| compound | system | method | remark | base-10 logarithm of the unimolecular rate constant from the adsorbed state in s⁻¹ at 250 °C | log10(k$_{rev}$/s⁻¹) at 250 °C | decadic logarithm of the reaction probability per incident molecule at 250 °C |
|---|---|---|---|---|---|---|
| amorphous HfO$_2$ with 6.7 OH/nm² | reaction O-H* + Hf(NO3)4 → O-Hf(NO3)3* + HNO3 at a full inhibitor layer of bis(dimethylamino)dimethylsilane (bound by SiMe2(NMe2)2 + H* → SiC4H12N* + C2H7N; 1.7 per nm²), 1.19 nm² surface unit cell, gas-phase pressure of 10 Pa | transition-state theory on optB88-vdW//r²SCAN+rVV10 | not checked against measurements; an unconfirmed saddle; one patch of a glass that a learned potential made; with estimated vibrations | 12.8 | 10.2 | 0.0 |